Simulation summary

r2SCAN predicts that BaLaMnH6 (F-43m) has an electron effective mass of 0.67 m0.

r2SCAN+U gives rhombohedral CrCu3Li4O8 (#166) a net spin moment of 0.00 μ_B/atom.

r2SCAN gives monoclinic InNi4Y4 (#12) a stiffness coefficient c11 of 101 GPa, a stiffness coefficient c12 of 80.1 GPa, a stiffness coefficient c13 of 66.5 GPa, a stiffness coefficient c22 of 105 GPa, a stiffness coefficient c23 of 87.5 GPa and a stiffness coefficient c33 of 96.4 GPa.

HSE06 predicts that dissakisite CaLaMgAl2Si3O13H has a calculated bandgap of 6.92 eV.